crystal & space group & theory & hyperbolic bandwidth [eV] & mean imaginary part of the interband dielectric function from 800 to 2500 nm \\
\hline
La$_3$NiIn & C2/m, #12 & r2SCAN & 0.00 & 41 \\
MgNiIn & P21/m & r2SCAN & 0.00 & 28 \\